Simulation summary

According to ωB97X-D3(BJ), the gas-phase protonolysis TS for HfI4 + PH3 → Hf(PH2)I3 + HI (singlet pathway) has a r_Hf–I (breaking bond) of 2.99 Å, an order of the breaking hafnium-iodine bond from Mayer analysis of 0.48, a r_H–P (breaking bond) of 1.98 Å, an order of the breaking hydrogen-phosphorus bond from Mayer analysis of 0.23, a forming Hf–P bond length of 2.62 Å and a Hf–P Mayer bond order (forming bond) of 0.89.